DFT results

With r2SCAN+rVV10, we obtain for the band of the in-plane vibration of H bonded to three Ir (the higher in wavenumber of 2 such; one mode per cell) at the reacting site before the step F* + H* → HF (earlier: HF dissociates at a bond to H) on clean Ir(111) (simulation cell of 1.0 nm²) (remark: not checked against measurements) an infrared intensity (per cell, field normal to the surface) of 0.1 km/mol.

Calculations on adsorbed SiH4 → adsorbed SiH3 + adsorbed H on Co/Si-terminated CoSi(100) bearing 0.6 iPr-dad ligands per nm² (1.56 nm² cell, iPr-dad: 1,4-diisopropyl-1,4-diazabutadiene) with r2SCAN+rVV10//rev-vdW-DF2 (remark: the same calculation in rev-vdW-DF2 missed its lab check on clean surfaces' barriers; the energy of spin polarization is rev-vdW-DF2's; an adsorbed state may be short-lived; the saddle has no imaginary mode on a rigid slab; the saddle is mainly another motion than the bond's breaking; the slab's lower magnetic state isn't used) yield an activation barrier from the adsorbed reactant of 0.12 eV.

Calculations on a cluster of 5 Re atoms on a WS2 monolayer (lowest-lying isomer found, unreacted with the support) with r2SCAN+rVV10 (remark: this method missed its lab check; the intact adatom is only metastable) yield a binding energy per atom against isolated adatoms (positive if bound) of 3.20 eV.

With LAK on r2SCAN geometries, we obtain for an O atom (bonded to 2 In and 2 Zn; 2.43 Å from the defect) at interstitial H (charge -1; as H on metal; nearest metals Zn at 1.6 Å, In at 1.8 Å, Zn at 2.4 Å, Zn at 2.9 Å and Zn at 3.1 Å) in amorphous In-Zn-O with In:Zn = 1:2 (remark: such values missed their lab check; a learned potential made the glass; usually not the lowest form at this charge) a quadrupole coupling C_Q of ¹⁷O of -2.51 MHz.